Computed values

compound  space group  system  theory  calculated band gap [eV]
YIn4N5  I4/mmm  on the lattice of YSc4N5  HSE  1.43